compound; space group; method; result
Ca2Fe2O5; #69; r²SCAN+U; "principal EFG component Vzz at the Ca site 1.41 ×10²¹ V/m²; electric field gradient asymmetry η at the calcium nucleus 0.61; abs(CQ) for Ca 1.39 MHz; highest ν_NQR(Ca) 0.286 MHz"
ScZrFeSi2; C2/m; DFT-r2SCAN; "principal EFG component Vzz at the Sc site -1.25 ×10²¹ V/m²; electric field gradient asymmetry η at the scandium nucleus 0.22; abs(CQ) for Sc 6.66 MHz; highest ν_NQR(Sc) 1.42 MHz; principal EFG component Vzz at the Zr site 3.89 ×10²¹ V/m²; electric field gradient asymmetry η at the zirconium nucleus 0.80"